Simulation summary

A Ga atom (bonded to 3 C, and to N of the surface) of intact adsorbed GaMe3 on pristine TiN(100) (surface coverage 0.86 nm⁻²) was studied in r2SCAN+rVV10, where its shortest bond length Ga-C equals 1.99 Å, its longest bond length Ga-C equals 2.02 Å, its bond length Ga-N (to the surface) equals 2.07 Å and its height above the adsorbate-free surface's top heavy atom equals 2.1 Å. Within r2SCAN+rVV10, a Ga atom (bonded to 3 C, and to O of the surface) of intact adsorbed GaEt3 on clean α-Al2O3(0001) surface (surface coverage 0.73 nm⁻²) (remark: at best metastable, as a reacted form is lower) is found to have a shortest bond length Ga-C of 1.99 Å, a longest bond length Ga-C of 2.29 Å, a bond length Ga-O (to the surface) of 2.02 Å and a height above the adsorbate-free surface's top heavy atom of 1.8 Å. Within r2SCAN+rVV10, a Ga atom (in a molecule with no bond to the surface; bonded to 3 C) of intact adsorbed GaEt3 on non-crystalline SiO2 carrying 4.1 OH per nm² of surface (surface coverage 0.69 nm⁻²) (remark: one small patch, and a learned potential made the glass; the surface is metastable, as it has a lower form) is found to have a shortest bond length Ga-C of 1.97 Å, a longest bond length Ga-C of 2.00 Å and a height above the adsorbate-free surface's top heavy atom of 0.6 Å. Within r2SCAN+rVV10, a Ga atom (bonded to 2 C, and to O of the surface) of intact adsorbed GaEt3 on bare amorphous InGaZnO4 (coverage 0.86 per nm²) (remark: one small patch, and a learned potential made the glass; partly dissociated, with a bond stretched by over 18%; at best metastable, as a reacted form is lower) is found to have a shortest bond length Ga-C of 1.95 Å, a longest bond length Ga-C of 1.96 Å, a bond length Ga-O (to the surface) of 1.94 Å and a height above the adsorbate-free surface's top heavy atom of 0.3 Å.